{"compound": "Pt5AlTe2", "space_group": "I4/mmm", "method": "r²SCAN+D4", "compression modulus [GPa]": 64}
{"compound": "HfTiAlN", "space_group": "P63mc", "method": "PBEsol", "cell volume per atom [Å^3/atom]": 14.2}